DFT results

| crystal | system | theory | remark | result |
|---|---|---|---|---|
| Ce-doped antipolar orthorhombic Pbca Hf0.5Zr0.5O2 with 6.25% of the cation sites occupied by Ce | clamped to the polar phase's (001) plane at +2% biaxial strain, in its own lowest orientation, one quasi-random Hf15Zr15Ce2O64 cell | DFT (LDA) | not checked against measurements | relative energy with respect to the ferroelectric Pca2_1 film -19.0 meV per formula unit |
| reaction N2H4* → 2 NH2* on Mo(110) precovered with 1.7 PhEt per nm² | 1.75 nm² cell, PhEt: ethylbenzene | harmonic transition-state theory on optB88-vdW//rev-vdW-DF2 | the same calculation in rev-vdW-DF2 missed its lab check on clean surfaces' barriers; the search may have missed a lower arrangement of the layer; any barrier to entering the layer is left out | log10(reaction probability per collision from the gas) at 300 °C, site blocking by the layer ignored 0.0 |